Calculated properties

## Pd2ZrSc3 [P4/mmm]
PET-OMat-S (machine-learned potential) results
atomic volume: 20 A^3/atom

## CuLaSrSe3 [P2_1/m]
PET-OMAD-S (machine-learned potential) results
atomic volume: 27 A^3/atom

## ordered Mg0.5Cd0.5S [Pna2_1]
DFT (PBEsol) results
atomic volume: 24 A^3/atom

## TiMn2Ga5 [I4/mmm]
DFT (PBEsol) results
atomic volume: 14 A^3/atom